| compound | space group | system | theory | remark | result | measured |
|---|---|---|---|---|---|---|
| amorphous form of Ga2O3 | - | O atom (bonded to 3 Ga; 2.47 Å from the defect) at an O vacancy (charge 0; the missing O was bonded to 3 Ga; nearest metals Ga at 1.6 Å, Ga at 1.6 Å, Ga at 3.0 Å, Ga at 3.1 Å and Ga at 3.8 Å) | LAK on r2SCAN geometries | such values missed their lab check; a learned potential made the glass; the sign means little, as η is near 1 | ¹⁷O quadrupole coupling C_Q (eQV_zz/h) -4.90 MHz | - |
| simulation model 2 of a non-crystalline SiO2 layer over non-crystalline InGaZnO4 | - | added Mg atom (bonded to 5 O at 1.98 to 2.45 Å; 4.0 Å into the amorphous InGaZnO4 from the interface) at Mg on Ga's site with added H (charge 0; 4.3 Å into the amorphous InGaZnO4 from the interface) in a stack | r2SCAN ΔSCF on HSE06 geometries | atoms' shifts narrowly missed their lab check; one small model of the interface | Mg 2p binding energy relative to the valence band maximum of amorphous InGaZnO4, calibrated to one measured peak 47.86 eV | - |
| alpha-quartz SiO2 | P3221 | interstitial O next to interstitial O, charge -2 | r2SCAN | - | O Bader charge (one atom, 2.6 Å from the defect center) -1.62 e; O Bader charge (one atom, 2.7 Å from the defect center) -1.60 e; O Bader charge (one atom, 2.9 Å from the defect center) -1.62 e; Si Bader charge (one atom, 3.0 Å from the defect center) 3.24 e; O Bader charge (one atom, 3.1 Å from the defect center) -1.59 e; O Bader charge (one atom, 3.3 Å from the defect center) -1.60 e | - |
| alpha-aluminum(III) oxide | R-3c | Mg on the Al site (Mg_Al), most stable geometry for each charge state | DD-r2SCAN | not checked against measurements | charge-state transition level (0/-1) referenced to the VBM 1.69 eV; rate of change with pressure of ET − EV for the (0/-1) level -6 meV/GPa; pressure coefficient of the depth of the (0/-1) charge transition level below the conduction band edge 56 meV/GPa | Al2O3 (sapphire, R-3c): defect level above the valence band 0.7 eV (single crystal, for Mg, 220 to 300 K, acceptor, thermal energy to free trapped hole, compensated crystals after UV excitation, thermal recombination kinetics) |
| an isolated pair of neutral N and Xe atoms | - | lowest electronic state found, relative to the separate atoms | scalar-relativistic r2SCAN | not checked against measurements | V(r = 0.5 Å) 788.2 eV; V(r = 0.6 Å) 451.7 eV; V(r = 0.7 Å) 275.5 eV; V(r = 0.8 Å) 176.6 eV; V(r = 0.9 Å) 115.9 eV; V(r = 1 Å) 74.16 eV | - |
| amorphous 5:1:3 indium-gallium-zinc oxide | - | O atom (bonded to 1 Ga and 3 Zn; 3.72 Å from the defect) at interstitial H (charge +1; as a hydroxyl; nearest metals Ga at 2.4 Å, Zn at 2.5 Å, Zn at 2.6 Å, Zn at 3.1 Å and Ga at 3.2 Å) | r2SCAN | such values missed their lab check; a learned potential made the glass; includes a lasting rearrangement of the glass | ¹⁷O quadrupole coupling C_Q (eQV_zz/h) 1.48 MHz; EFG asymmetry parameter η 0.87 | - |
| zirconium(IV) silicate (ZrSiO4) | I41/amd | F-H pair (F_O–H_i), charge -1, C1 symmetry, local vibrational mode: the highest of 4, mainly a stretch of Si-H | r2SCAN | - | KE(defect H)/KE(mode) 0.97; fraction of the mode's kinetic energy on a Si atom 1.46 Å from the defect's H atom 0.03; inclination to the c axis of the motion of the hydrogen atom in the defect 75 degrees | - |
| SiH2Cl2* on Si-terminated CoSi2(111) precovered with 16.1 Si*/nm² | - | 1.12 nm² surface supercell | rev-vdW-DF2 | this method missed its lab check on clean surfaces | adsorption energy, with more negative values meaning stronger binding -0.33 eV; shift in adsorption energy vs. the clean surface (positive if weaker) 0.02 eV | - |
| amorphous 1:3:2 indium-gallium-zinc oxide | - | O atom (bonded to 2 In, 1 Ga and 1 Zn at 1.99 to 2.18 Å), undefected host, quenched structure no. 3 | LAK on r2SCAN geometries | such values missed their lab check; a learned potential made the glass | ¹⁷O quadrupole coupling C_Q (eQV_zz/h) -2.41 MHz | - |
| 2×1-reconstructed (100) face of germanium with one hydrogen atom chemisorbed on every dimer atom | - | band of the antisymmetric deformation of CH3 bonded to N (mixed with the antisymmetric deformation of CH3 bonded to C; scissor of CH2 bonded to C and N; the higher in wavenumber of 2 such; 4 modes per cell) at the reacting site after the step Ge-H* + Hf(NEtMe)4 → Ge-Hf(NEtMe)3* + HNEtMe, 1.3 nm² supercell | PBEsol | not checked against measurements; the product may have lower forms | IR intensity per cell with the field normal to the surface 4.9 km/mol | - |
| NH3-adsorbed hydroxylated bixbyite In2O3 (111) surface, 3.4 bridging OH groups/nm² | - | molecular adsorption, coverage 0.56 nm⁻² | r2SCAN+rVV10 | - | E_def(surface) 0.22 eV; energy cost of distorting the adsorbate from its free geometry to its adsorbed geometry 0.03 eV; adsorbate-surface interaction energy relative to the deformed fragments -1.37 eV; dispersion component of the adsorption energy from the nonlocal correlation functional -0.15 eV; ΔZPVE upon adsorption 0.11 eV; largest harmonic wavenumber of the adsorbed species 3596 cm-1 | - |
| aqueous [Ce(O2)(H2O)6]²⁺ ion | - | distorted dodecahedral, singlet, ligand bound by 2 O; ligand, in any protonation state: peroxide | B3LYP-D4/C-PCM with no outer waters | a structure keeps a stray imaginary mode | interatomic distance from Ce to the ligand's O donor atom 2.133 angstrom; d_min(Ce–OH2) 2.489 angstrom; longest Ce–water bond distance 2.546 angstrom | - |
| bare TiC(100) | - | HfCl4 adsorbed on a full inhibitor layer of butanethiol (bound by BuSH → C4H9S* + H*; 2.5 per nm²), less one molecule per cell,, 1.21 nm² cell, gas at 10 Pa | transition-state theory on rev-vdW-DF2//r2SCAN+rVV10 | not checked against measurements; with estimated vibrations | log10 of the equilibrium fractional coverage by the intact molecule at 250 °C, ignoring reactions 0.0 | - |
| fluorinated wz-ZnO(10-10), 11.9 F nm⁻² | - | reaction Zn* + 2 F* + THF(g) → Zn vacancy + ZnF2(THF)(g) at a top Zn atom (originally bonded to 4 F and 1 O), surface unit cell of 1.34 nm² | rev-vdW-DF2//r2SCAN+rVV10 | not checked against measurements; the surface is metastable, as it has a lower form | overall reaction energy per atom removed 1.49 eV | - |
| amorphous HfO2 with 6.7 F per nm² | - | reaction F* + BuSH → SBu* + HF (BuSH = butanethiol), 1.19 nm² cell, gas at 10 Pa | transition-state theory on ωB97M-V//r2SCAN+rVV10 | r2SCAN+rVV10 missed its lab check on sticking probabilities; one patch of a glass that a learned potential made; the slab has a lower form | log10 of the reaction probability at 250 °C -7.7 | - |
| zinc-blende SiGe | F-43m | Sn on Ge's site next to interstitial H, an ordered alloy, charge -1, atom: Si with 1 H at 1.60 Å, 3 Ge at 2.38 Å and 1 Sn at 2.72 Å, 1.6 Å from the defect | HSE06 ΔSCF on r2SCAN geometries | such values missed their lab check; one k-point can split like atoms by about 0.3 eV; the frozen core may make Si's shifts 10 to 20% too large; it gave Si-H's shift the wrong sign | Si 2p core-level binding energy shift from the defect-free crystal -0.52 eV | - |
| gas-phase ion-pair formation e⁻ + 1,3,5-C6H3F3 → C6H2F3⁺ (SMILES Fc1[c]c(F)cc(F)c1) + H⁻ + e⁻ | - | parent molecule: 1,3,5-trifluorobenzene | CCSD(T)//ωB97X-D3(BJ) | not checked against measurements | 0 K thermochemical threshold energy 13.96 eV | - |
| Al at the coincidence interface between Rh(111) and bcc Ta(110) | - | substituting on the most compressed Rh site, one solute atom per 0.75 nm², matched at 6:5 surface cells, rotated by 19.5°, Ta strained by -0.4% and -2.4% | r2SCAN | not checked against measurements; an idealized interface, with no sites tried inside the Ta | segregation energy ΔE_seg from a bulk Rh substitutional site (negative if bound) 0.09 eV | - |
| elemental silicon (Si) | - | substitutional Cu atom (Cu_Si), charge +1, spin 1, about C3v symmetry, nucleus: Si with 3 Si at 2.34 to 2.38 Å and 1 Cu at 2.35 Å, 2.35 Å from the atom with the most spin, mean of 3 alike | r2SCAN on HSE06 geometries | the ground state is unsure; the isotropic part lacks core polarization | A_iso(²⁹Si) -47.3 MHz; anisotropic part b of the silicon-29 hyperfine interaction (where A∥ = a + 2b) -13.6 MHz | - |
| O on B's site beside Cl on N's site in free-standing monolayer h-BN | - | - | dielectric-dependent range-separated hybrid r2SCAN | - | stable charge state at midgap Fermi level 0.00 e; largest stable q (signed) 1 e; minimum stable charge state -1 e | - |
| cubic BAs | F-43m | Zr on B's site, charge +1, Zr relaxed off the site, no free-carrier scattering, 1e20 defects/cm³ | HSE06 (partly with r2SCAN force constants) + T-matrix and Boltzmann transport | the same calculation in r2SCAN missed its lab check on dopants that give free carriers; from a small supercell, whose images affect the defect strongly | mean inverse phonon lifetime at 1.5 THz from the defect mass difference alone 0.29 ns⁻¹; mean inverse phonon lifetime at 2 THz from the defect mass difference alone 1.1 ns⁻¹; mean inverse phonon lifetime at 3 THz from the defect mass difference alone 12 ns⁻¹; mean inverse phonon lifetime at 4 THz from the defect mass difference alone 81 ns⁻¹; mean inverse phonon lifetime at 6 THz from the defect mass difference alone 31 ns⁻¹; mean inverse phonon lifetime at 8 THz from the defect mass difference alone 27 ns⁻¹ | - |
| model ruthenium native oxide, disordered RuO2 on Ru(0001), OH density 3.8 per nm² | - | reaction Ru(tmm)(CO)3 → Ru(tmm)(CO)2* + CO (Ru(tmm)(CO)3 = tricarbonyl(trimethylenemethane)ruthenium), 1.57 nm² surface unit cell | r2SCAN+rVV10 | one patch of a glass that a learned potential made; other bonds change too | dTS(Ru–O) of the bond formed in the reaction 2.53 angstrom; dTS(Ru–C) of the bond cleaved in the reaction 1.92 angstrom; lower limit of the transition-state imaginary frequency 55 cm-1 | - |
| Si-Si bond scission by HF(aq) in SiH2(OH)-Si(SiH3)2GeH3 (a molecular model of SiGe) | - | 3 additional explicit water molecules, 1 M etchant, associative mechanism | ωB97M-V/SMD//B3LYP-D4 | this method missed its lab check; the change with temperature is unreliable | effective activation Gibbs energy at 80 °C (maximum rise above the lowest preceding minimum, reactants included) 64.6 kJ mol⁻¹; log10(k_Eyring/s⁻¹) per bond at 80 °C with 1 mol/L etchant 3.3 | - |
| isolated Ca⁰–Ba⁰ atom pair | - | lowest-energy state found, zero impact parameter, as a function of c.m. collision energy | scalar-relativistic MP2 | not checked against measurements | turning-point distance for a collision energy of 10 eV 1.925 angstrom; turning-point distance for a collision energy of 30 eV 1.550 angstrom; turning-point distance for a collision energy of 100 eV 1.178 angstrom; turning-point distance for a collision energy of 300 eV 0.881 angstrom; turning-point distance for a collision energy of 3000 eV 0.4225 angstrom | - |
| amorphous 3:1:1 indium-gallium-zinc oxide | - | In atom (neighbours O at 2.02, 2.07, 2.18 and 2.42 Å; nearest metal In at 3.15 Å; 2.07 Å from the defect) with the most spin in its sphere at an O vacancy (charge +1; the missing O was bonded to 4 In; nearest metals In at 1.9 Å, In at 2.1 Å, In at 2.3 Å, In at 2.8 Å and Zn at 3.8 Å) | r2SCAN | a learned potential made the glass; the structure isn't a minimum in HSE06; this form is never the stable one in HSE06 | s-like net spin within the atom's PAW radius 0.067 electrons; spin-up minus spin-down p occupancy of the atom's PAW sphere 0.064 electrons; spin-up minus spin-down d occupation in the atom's PAW sphere 0.006 electrons | - |
| gallium(III) antimonide (GaSb) | - | F on the Sb site (F_Sb) | r2SCAN+rVV10 | - | Q_Bader(F), q = 0 -0.82 e; Q_Bader(F), q = -2 -0.82 e | - |
| osmium (Os) | P63/mmc | - | r2SCAN | not checked against measurements | bulk ballistic conductance per unit area along [0001] at 300 K 1.44 ×10¹⁵ S/m² | - |
| isolated Fe⁰–Hf⁰ atom pair | - | lowest-energy state found, zero impact parameter, as a function of c.m. collision energy | scalar-relativistic MP2 | not checked against measurements; lacks spin-orbit coupling, which matters here; less sure, as one determinant describes the pair poorly; far from CCSD(T), as second order isn't enough | turning-point distance for a collision energy of 1 eV 1.441 angstrom; turning-point distance for a collision energy of 3 eV 1.419 angstrom; turning-point distance for a collision energy of 10 eV 1.341 angstrom; turning-point distance for a collision energy of 30 eV 1.213 angstrom | - |
| low-density amorphous InGaZnO4 (4.75 g/cm³) | - | In atom (with a share of the trapped electrons; neighbours O at 2.12, 2.18 and 2.30 Å; nearest metal Ga at 3.04 Å; 1.62 Å from the defect) at an O vacancy (charge 0; the missing O was bonded to 3 In and 1 Ga; nearest metals In at 1.6 Å, In at 2.2 Å, In at 2.5 Å, Ga at 2.6 Å and Zn at 3.4 Å) | LAK on r2SCAN geometries | such values missed their lab check, which had only other elements; a learned potential made the glass | ¹¹⁵In nuclear quadrupole coupling constant (C_Q) -391 MHz; EFG asymmetry parameter η 0.72 | - |
| Zn and Ta co-doped wurtzite AlN (33.3% and 16.7% of cation sites, respectively) | - | fully relaxed, single Al24Zn16Ta8N48 SQS | r2SCAN+rVV10 | - | effective coordination number around N 3.8; average length of bonds to N 1.939 angstrom | - |
| reaction Mo(N(CH3)2)4* → Mo(N(CH3)2)3* + N(CH3)2* on Mo(110) precovered with 11.4 O per nm² | - | 1.75 nm² surface supercell | harmonic transition-state theory on r2SCAN+rVV10//rev-vdW-DF2 | the same calculation in rev-vdW-DF2 missed its lab check on clean surfaces' barriers; includes a transfer of charge that depends on the cell, and is probably overstated; an adsorbed state may be short-lived; it may split as it lands; the layer has a lower arrangement that the search missed; the saddle has no imaginary mode on a rigid slab; the layer rearranges into a higher form than its reference, and a lower one may exist; getting through the layer probably has a higher barrier; may be too fast, as any rise to the separated fragments isn't counted | base-10 logarithm of the forward reaction rate constant in s⁻¹ at 200 °C 5.7; base-10 logarithm of the forward reaction rate constant in s⁻¹ at 300 °C 6.0; base-10 logarithm of the forward reaction rate constant in s⁻¹ at 400 °C 6.2 | - |
| gallium monoarsenide (GaAs) | - | Zr on the Ga site (Zr_Ga), each chemical potential set to the energy per atom of the pure element | r2SCAN with HSE06 band edges | not checked against measurements | ΔHf (EF = E_VBM + Eg/2) 0.51 eV; most stable charge state with the Fermi level at midgap 1 e | - |